First-principles data

formula  space group  case  method  remark  result
ZnO  -  Li_Zn–Cu_Zn center, charge 0, spin 1, about Cs symmetry, nucleus: O with 1 Cu at 1.92 Å and 3 Zn at 1.98 to 2.00 Å, 1.92 Å from the atom with the most spin  r2SCAN on HSE06 geometries  -  quadrupole coupling eQVzz/h of ¹⁷O 1.29 MHz; net spin on the atom (in its Voronoi cell) 0.105 electrons
polar orthorhombic HfO2  No. 29  O_i–Ti_Hf center, charge +1, spin 1/2, about C1 symmetry, nucleus: O with 1 O at 1.31 Å, 1 Ti at 2.16 Å and 1 Hf at 2.22 Å, part of the defect and with the most spin  DD-PBE0 on HSE06 geometries  this charge is never the stable one; the electron may be partly the host's own; the sign means little, as η is near 1  quadrupole coupling eQVzz/h of ¹⁷O -12.6 MHz
β-Ga2O3  No. 12  V_O–Ca_Ga center, charge 0, spin 1/2, on the O site with 3 Ga at a mean 1.91 Å and the Ga site with 6 O at a mean 2.00 Å, about C1 symmetry, nucleus: O with 3 Ga at 1.83 to 1.96 Å, 3.26 Å from the atom with the most spin  r2SCAN on HSE06 geometries  this charge is never the stable one  quadrupole coupling eQVzz/h of ¹⁷O 4.71 MHz; net spin on the atom (in its Voronoi cell) 0.024 electrons
baddeleyite (ZrO2)  -  Hf_Zr–Al_Zr center, charge 0, spin 1/2, about C1 symmetry, nucleus: O with 3 Zr at 2.05 to 2.20 Å, 2.76 Å from the atom with the most spin  r2SCAN on HSE06 geometries  a lower, rearranged state exists; the sign means little, as η is near 1  quadrupole coupling eQVzz/h of ¹⁷O 1.00 MHz
tetragonal GeO2  -  Si_Ge–N_O center, charge 0, spin 1/2, about C2v symmetry, nucleus: O with 3 Ge at 1.89 to 1.90 Å, 2.51 Å from the atom with the most spin  r2SCAN on HSE06 geometries  -  quadrupole coupling eQVzz/h of ¹⁷O 7.48 MHz; net spin on the atom (in its Voronoi cell) 0.001 electrons
MgO  -  Ti_Mg–Sc_Mg center, charge +1, spin 1, about C2v symmetry, nucleus: O with 1 Sc at 2.10 Å and 5 Mg at 2.13 to 2.14 Å, 3.6 Å from the atom with the most spin, mean of 2 alike  r2SCAN on HSE06 geometries  -  quadrupole coupling eQVzz/h of ¹⁷O 0.49 MHz; net spin on the atom (in its Voronoi cell) 0.004 electrons
sapphire (Al2O3)  -  Ag_Al, charge +1, spin 1/2, about C1 symmetry, nucleus: O with 3 Al at 1.85 to 1.99 Å and 1 Ag at 2.12 Å, 2.12 Å from the atom with the most spin  r2SCAN on HSE06 geometries  the sign means little, as η is near 1  quadrupole coupling eQVzz/h of ¹⁷O -2.87 MHz
cubic Y2O3  -  H_i–Ge_Y center, charge -1, spin 1/2, on the Y site with 6 O at a mean 2.28 Å, about C1 symmetry, nucleus: O with 1 Ge at 1.92 Å and 3 Y at 2.23 to 2.39 Å, 1.92 Å from the atom with the most spin  r2SCAN on HSE06 geometries  this charge is never the stable one  quadrupole coupling eQVzz/h of ¹⁷O -2.27 MHz; net spin on the atom (in its Voronoi cell) 0.057 electrons